formula  space group  method  formation energy from the elements [eV per atom]
Sr4Bi2O  I4/mmm  HSE06  -1.6
BaTiS3  C222_1  HSE06  -1.9
Na2NiFe2O5  R3m  r²SCAN+U  -1.6
LiMgMn2O4  C2/c  PBE+U  -2.3
RbSc2F7  Cmmm  r2SCAN  -4.1
Ca3Au4Ga4  Immm  r2SCAN  -0.6
BaCrRuH6  Cc  r2SCAN  -0.3
BaPd5Al3  Cmcm  r2SCAN  -0.8